crystal & symmetry & system & theory & remark & result \\
\hline
m-HfO$_{2}$ & - & tungsten at an interstitial site (W$_{i}$), spin state with total moment 1 μB for defect charge +3 and 0 μB for defect charge +2 & r2SCAN & this method missed its lab check & transition level above valence band (+3/+2) 2.41 eV; transition level below conduction band (+3/+2) 2.17 eV \\
ordered Hf$_{0.5}$Zr$_{0.5}$O$_{2}$ & Pc & chromium at the hafnium position (Cr$_{Hf}$), spin state with total moment 1 μB for defect charge +1 and 2 μB for defect charge 0 & DD-r2SCAN & - & transition level above valence band (+1/0) 1.20 eV; transition level below conduction band (+1/0) 5.13 eV \\
wurtzite AlN & - & zinc at the aluminum position adjacent to magnesium at the aluminum position (Zn$_{Al}$–Mg$_{Al}$), minimum-energy configuration at every charge state & HSE06 & not checked against measurements & transition level above valence band (0/-1) 0.60 eV; pressure coefficient of the transition level's height above the valence band (0/-1) -2 meV/GPa; pressure coefficient of the transition level's depth below the conduction band (0/-1) 45 meV/GPa \\